A Zn atom (bonded to 4 O; 3.77 Å from the defect) at an O vacancy holding one H (charge -1; as H on metal; the missing O was bonded to 1 In, 1 Ga and 1 Zn; nearest metals Ga at 1.8 Å, Zn at 2.1 Å, In at 2.6 Å, Zn at 2.7 Å and Zn at 3.3 Å) in amorphous-phase InGaZnO4 was studied in r²SCAN (remark: not checked against measurements; a learned potential made the glass; it may ionize in a larger cell; metals trap two of the electrons, and in HSE06 such forms are almost never as stable as charge +1; includes a lasting rearrangement of the glass; without the cell's charged background, about 0.2 eV higher per unit of positive charge; with the core hole its sign may differ), where its Zn 1s XPS binding energy shift (initial-state approximation) referenced to the mean of all Zn sites in the defect-free film equals -0.24 eV and its initial-state Zn 1s core-level binding energy shift relative to the same atom in the defect-free structure equals -0.04 eV.